{"compound": "Mg3Al2N4", "space_group": "C2/c, monoclinic", "method": "HSE06", "calculated Eg [eV]": 4.10}
{"compound": "RbSnPS4", "space_group": "P2_1/m, monoclinic", "method": "HSE06", "calculated Eg [eV]": 2.43}
{"compound": "Tl2InVCl6", "space_group": "P-1, triclinic", "method": "HSE06", "calculated Eg [eV]": 1.99}
{"compound": "KCu2InF8", "space_group": "I422, tetragonal", "method": "r2SCAN", "calculated Eg [eV]": 2.33}
{"compound": "MgNi2O3", "space_group": "P-3m1, trigonal", "method": "GW (G0W0 from r2SCAN)", "calculated Eg [eV]": 4.42}
{"compound": "SrPb4S5", "space_group": "Immm, orthorhombic", "method": "HSE06", "calculated Eg [eV]": 1.45}
{"compound": "C11H8Br2N4", "space_group": "Cc, monoclinic", "method": "HSE06", "calculated Eg [eV]": 2.72}
{"compound": "BaDyCuTe3", "space_group": "Cmcm", "method": "HSE06", "remark": "4f levels left out", "calculated Eg [eV]": 1.11}
{"compound": "Rb2Ba3Br8", "space_group": "C2/m, monoclinic", "method": "HSE06", "calculated Eg [eV]": 5.67}
{"compound": "Li2TlInTe4", "space_group": "I-4", "method": "HSE06", "calculated Eg [eV]": 1.66}
{"compound": "La3Ga2Ge2", "space_group": "C2/m, monoclinic", "method": "r2SCAN", "calculated Eg [eV]": 0.00}
{"compound": "Ca3PdGa3", "space_group": "C2/m, monoclinic", "method": "r2SCAN", "calculated Eg [eV]": 0.00}
{"compound": "YSc3As4", "space_group": "Cmmm, orthorhombic", "method": "r2SCAN", "calculated Eg [eV]": 0.00}
{"compound": "LaY2C6", "space_group": "C2/m, monoclinic", "method": "r2SCAN", "calculated Eg [eV]": 0.00}
{"compound": "Hf4InC2P", "space_group": "P-6m2, hexagonal", "method": "r2SCAN", "calculated Eg [eV]": 0.00}
{"compound": "FeCr2V3(PO4)6", "space_group": "P1, triclinic", "method": "HSE06", "calculated Eg [eV]": 2.32}
{"compound": "Ti2Pd2SnGe", "space_group": "Pm", "method": "HSE06", "calculated Eg [eV]": 0.82}
{"compound": "Na4Li2SnO5", "space_group": "I4mm, tetragonal", "method": "r2SCAN", "calculated Eg [eV]": 2.97}
{"compound": "Ba6Lu2W3O18", "space_group": "R-3m", "method": "HSE06", "calculated Eg [eV]": 4.11}
{"compound": "C16H28Cl2Pt", "space_group": "P-1, triclinic", "method": "HSE06", "calculated Eg [eV]": 3.93}
{"compound": "RaSbO2Br", "space_group": "Cmcm, orthorhombic", "method": "r2SCAN", "calculated Eg [eV]": 2.98}
{"compound": "SrVF7", "space_group": "P21/m", "method": "r2SCAN", "calculated Eg [eV]": 2.66}
{"compound": "C28H18Eu2N4O16S2", "space_group": "P-1", "method": "HSE06", "calculated Eg [eV]": 1.43}
{"compound": "Ag6SeCl12", "space_group": "R-3, rhombohedral", "method": "HSE06", "calculated Eg [eV]": 0.00}
{"compound": "NaBaTbCl6", "space_group": "P-31c, trigonal", "method": "HSE06", "remark": "4f levels left out", "calculated Eg [eV]": 6.72}
{"compound": "Pb4VO5(BO3)", "space_group": "P2_1/c, monoclinic", "method": "HSE06", "calculated Eg [eV]": 3.99}
{"compound": "AgCrF7", "space_group": "Pnma, orthorhombic", "method": "HSE06", "calculated Eg [eV]": 2.37}
{"compound": "U2CoC2H", "space_group": "Immm, orthorhombic", "method": "r2SCAN", "calculated Eg [eV]": 0.00}
{"compound": "LiEuNiF6", "space_group": "P-31c, trigonal", "method": "HSE06", "calculated Eg [eV]": 3.39}
{"compound": "K3Ag2O4", "space_group": "Cmcm, orthorhombic", "method": "HSE06", "calculated Eg [eV]": 2.03}
{"compound": "AgSbOSe", "space_group": "P4/nmm", "method": "HSE06", "calculated Eg [eV]": 0.67}
{"compound": "Fe3Sn2S2", "space_group": "R-3m, rhombohedral", "method": "HSE06", "calculated Eg [eV]": 0.00}